DFT results

DFT-PBEsol gives rhombohedral Sb [R-3m, no. 166] ((0001) biaxial strain, ε = -1%) (remark: doubtful) a Drude ħω_p (rms average over x, y and z) of 2.300 eV, an in-plane Drude plasma frequency of 2.456 eV, a direction-averaged resistivity scaling figure of merit (ρ0λ) of 80.82 10⁻¹⁶ Ω m², a ρλ perpendicular to the c-axis of 74.02 10⁻¹⁶ Ω m² and an out-of-plane (c-axis) ρλ product of 99.05 10⁻¹⁶ Ω m².
DFT-r2SCAN predicts that beta-LiAl (under 20 GPa pressure) has a Drude ħω_p (rms average over x, y and z) of 2.560 eV and a direction-averaged resistivity scaling figure of merit (ρ0λ) of 38.45 10⁻¹⁶ Ω m².
DFT-PBEsol gives Ta3AlC [Pm-3m, no. 221] a Drude ħω_p (rms average over x, y and z) of 4.090 eV, a direction-averaged resistivity scaling figure of merit (ρ0λ) of 8.679 10⁻¹⁶ Ω m², a Poisson's ratio νH in the Hill approximation of 0.462, a longitudinal wave velocity of the polycrystalline aggregate of 4.397 km s⁻¹, a transverse sound velocity vt of the polycrystalline aggregate of 1.164 km s⁻¹ and an elastic Debye temperature θD of 159.1 K.
DFT-r2SCAN gives ZrTaC2 [P4/mmm, no. 123] (1/1 SL) a Drude ħω_p (rms average over x, y and z) of 6.509 eV, an in-plane Drude plasma frequency of 6.384 eV, an intraband plasma frequency ωp (E ∥ c) of 6.754 eV, a direction-averaged resistivity scaling figure of merit (ρ0λ) of 10.02 10⁻¹⁶ Ω m², a ρλ perpendicular to the c-axis of 10.39 10⁻¹⁶ Ω m² and an out-of-plane (c-axis) ρλ product of 9.353 10⁻¹⁶ Ω m².